DFT results

crystal	case	functional	remark	Bader charge of N (ground state) [e]	Bader charge of N (with the core hole, counting its charge) [e]	adsorbate's gain of Bader electrons with the core hole (which overstates the charge transfer)	range of the initial-state N 1s shifts over the like atoms (highest less lowest) [eV]
α-cristobalite SiO2(101) with 4.9 NH2 per nm²	N atom (in C6H18N3Zr; bonded to 2 C and Zr; one of 3 alike) of the adsorbed product of the step N-H* + Zr(NMe2)4 → N-Zr(NMe2)3* + HNMe2, coverage 0.61 per nm²	r2SCAN on r2SCAN+rVV10 geometries	one of several forms of this termination; the surface is metastable, as it has a lower form; the product may have lower forms	-1.30	-1.21	0.14	0.38